Calculated properties

formula; case; functional; Ti–I distance (bond broken in the reaction) [angstrom]; Mayer bond index of the Ti-I bond that the reaction cleaves; H–O distance (bond broken in the reaction) [angstrom]; Mayer bond index of the H-O bond that the reaction cleaves; Ti–O distance (bond formed in the reaction) [angstrom]; Ti–O Mayer BO (bond made in the reaction)
Ti(OH)3I···H2O precursor complex on the gas-phase protolysis pathway to Ti(OH)4 + HI; multiplicity = 1; ωB97X-D3(BJ); 2.65; 0.90; 0.97; 0.95; 2.33; 0.33